Task: estimate the DFT-PBEsol result for the Hf$_\text{W}$ defect (next to 8 W) in NbW$_{3}$Mo$_{2}$ (P4/mmm, no. 123) (1 of 12 replaced).
Answer: density of states within about 0.4 eV of the Fermi energy 0.461 states/eV per atom

Q: What does DFT-r2SCAN give for the (010) face of VHf$_{2}$NbC$_{4}$ (C2/m, no. 12) (4.7 Å thick film)?
A: The density of states within about 0.2 eV of the Fermi energy is 0.467 states/eV per atom.

Q: What does DFT-PBEsol give for the (0001) surface of Pt3Pd2Zn4 (P-3m1) (8.0 Å film)?
A: The calculated E$_{gap}$ is 0.0 eV.

Task: estimate the r2SCAN+rVV10 result for neutral antisite vanadium on the silver sublattice in KAg$_{2}$VO$_{4}$ (I$\bar{4}$2m, no. 121) (32-atom supercell, elemental reference states).
Answer: energy of formation -1.5 eV